formula & space group & case & expt. & method & remark & result \\
\hline
MgZnSn$_2$O$_6$ & R3 & same cell size and shape as ZnCdSn$_2$O$_6$ & - & r2SCAN & - & mean electron mass 0.24 m_e \\
orthorhombic iron disulphide & - & uniaxially strained by -1.2% along [010] & - & optB88-vdW & - & calculated smallest direct gap 1.221 eV \\
HfZrVTe$_6$ & Cm & magnetic moments reversed on every other (110) plane & - & r²SCAN+D3(BJ) & - & density 6.872 g/cm³; mean distance to the nearest neighbour 2.816 Å \\
silver antimony diselenide (AgSbSe$_2$) & R$\bar{3}$m & - & AgSbSe2 (Fm-3m): band gap 0.58 eV (298 K) & r2SCAN & doubtful: so small a gap may close between the k-points & calculated band gap 0.03 eV \\
Ta$_2$S$_5$ & C2/c & - & - & r2SCAN & - & hole mass (harmonic mean over directions) 0.458 m_e \\
C$_{12}$H$_{28}$NiP$_2$Se$_4$ & P2$_1$/c & at 4.5 gigapascals & - & DD-RSH-CAM & - & calculated smallest direct gap 5.276 eV \\
Ag3BiSe4 & Amm2 & - & - & SevenNet-0 (machine-learned potential) & - & volume 27.0 Å³/atom \\
FeGeAl & I4mm & - & - & HSE03 & - & net moment 0.33 μB/atom \\
Ag12Zn3Sn & P4/mmm & - & - & PET-OMAD-S (machine-learned potential) & - & volume 16.5 Å³/atom \\
In$_4$NPSb$_2$ & R3m & +3% isotropic strain within the (0001) plane & - & SCAN & - & calculated band gap 0.00 eV \\
Co$_2$NiCu & P4mm & - & - & EAM (force field) & - & volume 11.2 Å³/atom \\
Ta3MoC4 & R-3m & - & - & PET-MAD-S 1.6 (machine-learned potential) & - & elastic constant C44 209.5 GPa; Poisson's ratio (Hill average) 0.275; longitudinal speed of sound in a polycrystal 5.878 km/s; transverse speed of sound in a polycrystal 3.275 km/s; elastic Debye temperature 489.5 K \\
MgTaCo4Ga2 & P4/mmm & - & - & LDA & - & net moment 0.09 μB/atom \\
In$_2$SeS & Cm & - & - & r²SCAN+D3(BJ) & doubtful & lattice constant c 4.644 Å \\
TiCu$_4$Cd & F$\bar{4}$3m & - & - & MACE-MPA-0 (machine-learned potential) & - & bulk modulus 112 GPa \\
titanium monosilicide (TiSi) & Cmmm & uniaxially strained by +0.5% along [001] & - & HSE06 & - & volume 14.4 Å³/atom \\